Q: What does ωB97X-D3(BJ) give for the product complex of the gas-phase ligand exchange Ir(cod)Cp + Al(CH3)3 → Ir(CH3)(cod) + Al(CH3)2Cp (singlet; cod: 1,5-cyclooctadiene)?
A: The d(Al–C) for the bond formed by the reaction is 2.21 Å and the MBO of the Al–C bond that forms in the reaction is 0.62.

Q: What does ωB97X-D3(BJ) give for the reactant complex of the gas-phase ligand exchange Rh(CH2CHCH2)3 + Al(N(CH3)2)3 → Rh(CH2CHCH2)2(N(CH3)2) + Al(CH2CHCH2)(N(CH3)2)2 (spin multiplicity 1)?
A: The d(Al–C) for the bond formed by the reaction is 3.62 Å and the MBO of the Al–C bond that forms in the reaction is 0.05.